Calculated properties

Q: What does optB88-vdW//rev-vdW-DF2 give for the surface reaction TaCl₅_ad → TaCl₄_ad + Cl_ad on Al-terminated Al₃Ta(110) in the presence of 4.3 coadsorbed I per nm² (1.4 nm² cell) (remark: the same calculation in rev-vdW-DF2 missed its lab check on clean surfaces' barriers; it binds differently on the clean surface)?
A: The ΔΔE_TS (covered − clean, each vs. gas phase) is 1.67 eV.

Task: estimate the rev-vdW-DF2 result for the reaction W(CH3)6* → W(CH2)(CH3)5* + H* on Si-terminated tetragonal WSi2(112) precovered with 6.4 Cl per nm² (1.24 nm² cell) (remark: this method missed its lab check on clean surfaces' barriers; the layer has a lower arrangement that the search missed; the surface itself rearranges; the layer rearranges into a higher form than its reference, and a lower one may exist; may include a further rebuilding of the surface; only an estimate, as no saddle converged; the clean surface's value is doubtful).
Answer: ΔΔE_TS (covered − clean, each vs. gas phase) 0.56 eV

Q: What does optB88-vdW//rev-vdW-DF2 give for the step H₂O* + F* → HF* + OH* on Ir(211) with a preadsorbed F coverage of 12.8 nm⁻² (1.09 nm² cell) (remark: the same calculation in rev-vdW-DF2 missed its lab check on clean surfaces' barriers; the layer rearranges into a higher form than its reference, and a lower one may exist; it binds differently on the clean surface; the clean surface's value is doubtful)?
A: The ΔΔE_TS (covered − clean, each vs. gas phase) is 0.51 eV.

Q: What does RPBE//rev-vdW-DF2 give for the reaction Ru(Me-amd)2(CO)2* → Ru(Me-amd)(CO)2* + Me-amd* on Ru(10-15) precovered with 5.9 Al per nm² (1.69 nm² cell, Me-amd: N,N'-dimethylacetamidinate) (remark: DFT didn't follow the whole path; it binds differently on the clean surface)?
A: The ΔΔE_TS (covered − clean, each vs. gas phase) is 0.80 eV.

Task: estimate the optB88-vdW//rev-vdW-DF2 result for the reaction Ni(CH2CHCH2)(Cp)* → Ni(CH2CHCH)(Cp)* + H* on Si-terminated NiSi2(111) precovered with 7.8 Cl per nm² (1.15 nm² cell) (remark: the same calculation in rev-vdW-DF2 missed its lab check on clean surfaces' barriers; the surface itself rearranges; the layer rearranges into a higher form than its reference, and a lower one may exist; it binds differently on the clean surface).
Answer: ΔΔE_TS (covered − clean, each vs. gas phase) 1.94 eV

Q: What does r2SCAN+rVV10//rev-vdW-DF2 give for the surface reaction CH₃OH_ads → CH₃O_ads + H_ads on Mo(321) with 1.2 × 10¹⁴ cm⁻² of preadsorbed C₆H₆ (1.67 nm² cell) (remark: the same calculation in rev-vdW-DF2 missed its lab check on clean surfaces' barriers; the clean surface's cell may differ in width)?
A: The ΔΔE_TS (covered − clean, each vs. gas phase) is 0.11 eV.

Q: What does rev-vdW-DF2 give for the reaction SiHCl3* → SiCl3* + H* on Si-terminated Mo3Si(110) precovered with 3.7 PF3 per nm² (1.35 nm² cell) (remark: this method missed its lab check on clean surfaces' barriers; it binds differently on the clean surface; the clean surface's value is doubtful)?
A: The ΔΔE_TS (covered − clean, each vs. gas phase) is 0.37 eV.

Task: estimate the RPBE//rev-vdW-DF2 result for the reaction Al(CH3)2Cl* → Al(CH3)2* + Cl* on Al-terminated Al3Ti(110) precovered with 10.0 Cl per nm² (1.4 nm² cell) (remark: the surface itself rearranges; counts from the reactant's rearranged layer; may include a further rebuilding of the surface; the clean surface's value is doubtful).
Answer: ΔΔE_TS (covered − clean, each vs. gas phase) 4.98 eV

Q: What does rev-vdW-DF2 give for the step RhF₆* + Al* → RhF₅* + AlF* on Rh(111) with a preadsorbed Al coverage of 11.9 nm⁻² (1.01 nm² cell) (remark: this method missed its lab check on clean surfaces' barriers; the search may have missed a lower arrangement of the layer; the saddle is mainly another motion than the bond's breaking; further bonds break past the saddle)?
A: The ΔΔE_TS (covered − clean, each vs. gas phase) is -3.89 eV.

Task: estimate the rev-vdW-DF2 result for the formation of IrF₅* and F* from IrF₆* on the Al/Ir-terminated IrAl(110) slab with CH₃ preadsorbed at a surface density of 6.8 nm⁻² (1.02 nm² cell) (remark: this method missed its lab check on clean surfaces' barriers; the saddle has no imaginary mode on a rigid slab; it binds differently on the clean surface).
Answer: ΔΔE_TS (covered − clean, each vs. gas phase) 0.40 eV

Q: What does RPBE//rev-vdW-DF2 give for the surface reaction SiH₃N(CH₃)₂_ad → SiH₂N(CH₃)₂_ad + H_ad on Si-terminated TaSi₂(101̄2) in the presence of 7.9 coadsorbed Cl per nm² (1.53 nm² cell) (remark: the layer has a lower arrangement that the search missed; the surface itself rearranges; the layer rearranges into a higher form than its reference, and a lower one may exist; may include a further rebuilding of the surface)?
A: The ΔΔE_TS (covered − clean, each vs. gas phase) is 1.69 eV.

Q: What does rev-vdW-DF2 give for the reaction Si2Cl6* → 2 SiCl3* on Si-terminated CoSi2(111) precovered with 1.3 iPr-amd per nm² (1.49 nm² cell, iPr-amd: N,N'-diisopropylacetamidinate) (remark: this method missed its lab check on clean surfaces' barriers; only an estimate, as no saddle converged; the clean surface's cell may differ in width; the clean surface's value is doubtful; it binds differently on the clean surface)?
A: The ΔΔE_TS (covered − clean, each vs. gas phase) is 0.36 eV.

Q: What does rev-vdW-DF2 give for the reaction Cu(P(CH3)3)(acac)* → Cu(CH3C(O)CHC(CH2)O)(P(CH3)3)* + H* on Al-terminated θ-CuAl2(001) precovered with 15.9 Al per nm² (1.83 nm² cell, acac: acetylacetonate) (remark: this method missed its lab check on clean surfaces' barriers; the surface itself rearranges; the clean surface was searched harder than the layer; it binds differently on the clean surface)?
A: The ΔΔE_TS (covered − clean, each vs. gas phase) is 0.35 eV.

Task: estimate the rev-vdW-DF2 result for the reaction Nb(CH3)* → Nb* + CH3* on Si-terminated NbSi2(10-12) precovered with 9.8 Si per nm² (1.53 nm² cell) (remark: this method missed its lab check on clean surfaces' barriers; the surface itself rearranges; the clean surface's value is doubtful).
Answer: ΔΔE_TS (covered − clean, each vs. gas phase) -0.74 eV

Task: estimate the rev-vdW-DF2 result for SiH₄* → SiH₃* + H* on the Si-terminated tetragonal MoSi₂(112) surface with 2.4 (CH₃)₃CN/nm² preadsorbed (1.65 nm² cell) (remark: this method missed its lab check on clean surfaces' barriers; the clean surface's cell may differ in width).
Answer: ΔΔE_TS (covered − clean, each vs. gas phase) 0.51 eV

Q: What does optB88-vdW//rev-vdW-DF2 give for the reaction Al(CH3)2Cl* → Al(CH3)2* + Cl* on Al-terminated γ-TiAl(110) precovered with 4.4 N(CH3)2 per nm² (1.37 nm² cell) (remark: the same calculation in rev-vdW-DF2 missed its lab check on clean surfaces' barriers; the saddle has no imaginary mode on a rigid slab; the layer rearranges into a higher form than its reference, and a lower one may exist; it binds differently on the clean surface)?
A: The ΔΔE_TS (covered − clean, each vs. gas phase) is 1.25 eV.

Task: estimate the optB88-vdW//rev-vdW-DF2 result for the elementary step RuO₄* → RuO₃* + O* on RuSi(110) (CsCl structure, Ru/Si termination) precovered with 12.3 O nm⁻² (0.97 nm² cell) (remark: the same calculation in rev-vdW-DF2 missed its lab check on clean surfaces' barriers; the layer has a lower arrangement that the search missed; the barrier may be too high, as the path starts above the reactants' lowest state; the surface itself rearranges; the layer rearranges into a higher form than its reference, and a lower one may exist; the search may have missed a lower arrangement of the layer; may include a further rebuilding of the surface; an earlier saddle may be higher).
Answer: ΔΔE_TS (covered − clean, each vs. gas phase) 0.21 eV

Q: What does r2SCAN+rVV10//rev-vdW-DF2 give for the reaction Ni(CH2CHCH2)(Cp)* → Ni(CH2CHCH2)* + (Cp)* on Ni-terminated δ-Ni2Si(100) (axes b < a < c) precovered with 2.9 N(CH3)2 per nm² (1.05 nm² cell) (remark: the same calculation in rev-vdW-DF2 missed its lab check on clean surfaces' barriers; the barrier may be too high, as the path starts above the reactants' lowest state; the layer rearranges into a higher form than its reference, and a lower one may exist; it binds differently on the clean surface)?
A: The ΔΔE_TS (covered − clean, each vs. gas phase) is 2.72 eV.

Task: estimate the optB88-vdW//rev-vdW-DF2 result for the decomposition of Al(C₂H₅)₃* to Al(C₂H₅)₂* + C₂H₅* on Cl-covered Al/Rh-terminated RhAl(110) at 5.9 Cl/nm² (1.01 nm² cell) (remark: the same calculation in rev-vdW-DF2 missed its lab check on clean surfaces' barriers; the saddle has no imaginary mode on a rigid slab; the layer rearranges into a higher form than its reference, and a lower one may exist; it binds differently on the clean surface).
Answer: ΔΔE_TS (covered − clean, each vs. gas phase) 0.55 eV

Task: estimate the rev-vdW-DF2 result for the reaction Ru(dmbd)(CO)3* → Ru(CO)3* + dmbd* on Al-terminated RuAl(100) precovered with 16.1 H per nm² (1.61 nm² cell, dmbd: 2,3-dimethylbutadiene) (remark: this method missed its lab check on clean surfaces' barriers; DFT didn't follow the whole path; the clean surface's value is doubtful; it binds differently on the clean surface).
Answer: ΔΔE_TS (covered − clean, each vs. gas phase) -1.20 eV

Task: estimate the RPBE//rev-vdW-DF2 result for the reaction SiH4* → SiH3* + H* on Ni/Si-terminated NiSi(111) precovered with 2.6 PF3 per nm² (1.16 nm² cell) (remark: the clean surface's value is doubtful).
Answer: ΔΔE_TS (covered − clean, each vs. gas phase) 0.24 eV

Q: What does r2SCAN+rVV10//rev-vdW-DF2 give for the reaction SiH3CH3* → CH3* + SiH3* on Si-terminated MnP-type RhSi(011) (axes b < a < c) precovered with 8.8 CH3 per nm² (1.58 nm² cell) (remark: the same calculation in rev-vdW-DF2 missed its lab check on clean surfaces' barriers; the layer has a lower arrangement that the search missed; counts from the reactant's rearranged layer; the top may be too high, as its layer is in a higher form than the reactant's; the search may have missed a lower arrangement of the layer; only an estimate, as no saddle converged; it binds differently on the clean surface)?
A: The ΔΔE_TS (covered − clean, each vs. gas phase) is 1.87 eV.

Task: estimate the RPBE//rev-vdW-DF2 result for the reaction SiH3CH3* → CH3* + SiH3* on Co/Si-terminated CoSi(100) precovered with 3.4 CH2CHCH2 per nm² (1.17 nm² cell) (remark: the layer rearranges into a higher form than its reference, and a lower one may exist; the clean surface's value is doubtful).
Answer: ΔΔE_TS (covered − clean, each vs. gas phase) 1.47 eV

Task: estimate the rev-vdW-DF2 result for the dissociation of adsorbed Si₃H₈ into adsorbed SiH₃SiH₂SiH₂ and adsorbed H on the Si-terminated (011) surface of IrSi (b < a < c setting) precovered with 7.6 Si per nm² (1.57 nm² cell) (remark: this method missed its lab check on clean surfaces' barriers; it binds differently on the clean surface; the clean surface's value is doubtful).
Answer: ΔΔE_TS (covered − clean, each vs. gas phase) 0.45 eV